{"compound": "Mo3S3Se2Te", "space_group": "P3m1", "system": "+1.6% uniaxial strain along [1-100]", "method": "HSE06+D3(BJ)", "computed E_gap [eV]": 0.0}
{"compound": "MgSiO3", "space_group": "Ibam", "system": "+1.12% shear strain between [001] and [010]", "observed": "unstrained MgSiO3 (enstatite, Pbca): band gap = 8.8 eV (300 K, normal-incidence specular reflectance)", "method": "DD-r²SCANH", "computed E_gap [eV]": 8.8}